HSEsol predicts that Sr$_{2}$AuAl in No. 38 (remark: without LO-TO splitting) has a maximum zone-center phonon frequency (no LO-TO splitting) of 280 1/cm.
DFT-PBEsol gives VCu3 in Fm-3m (remark: without LO-TO splitting) a maximum zone-center phonon frequency (no LO-TO splitting) of 264 1/cm.